Computed values

We ran HSE06 hybrid DFT on CoSb2O6 [P-31m, No. 162] (remark: doubtful: it includes the strain energy of another functional's geometry) and found that its ΔE_f is -1.45 eV atom⁻¹. When CdGe2O5 [P-1, No. 2] is calculated with MACE-MPA-0+D3(BJ) (machine-learned potential), the ΔE_f is -1.74 eV atom⁻¹. When In2B2NAs3 [Amm2] is calculated with optB88-vdW, the ΔE_f is 0.21 eV atom⁻¹. We ran rVV10 on Sn2MoSe2Te4 [P3m1, No. 156] and found that its ΔE_f is -0.02 eV atom⁻¹. When Mg2InSbO6 [R3, No. 146] is calculated with revTPSS (remark: doubtful: it includes the strain energy of another functional's geometry), the ΔE_f is -2.08 eV atom⁻¹. We ran MACE-MPA-0 (machine-learned potential) on HfFeRhIn [F-43m, No. 216] and found that its ΔE_f is -0.42 eV atom⁻¹. When Hf7AlC2N2 [Pmm2, No. 25] is calculated with MACE-MPA-0 (machine-learned potential), the ΔE_f is -0.86 eV atom⁻¹. When CuPdAu7 [P-31c] is calculated with r2SCAN meta-GGA, the ΔE_f is -0.04 eV atom⁻¹.